Within B3PW91, CuGaTeS (space group Cc) is found to have a theoretical band gap of 1.9 eV.
Within PET-OMat-S (machine-learned potential), the cobalt nickel rhodium selenide CoNiRhSe4 (space group Cm) is found to have a shear modulus (Hill average) of 30.14 GPa, a Young's modulus (Hill average) of 80.89 GPa, a Poisson's ratio (Hill average) of 0.342, a longitudinal speed of sound in a polycrystal of 4.116 km/s, a transverse speed of sound in a polycrystal of 2.018 km/s and an elastic Debye temperature of 261.4 K.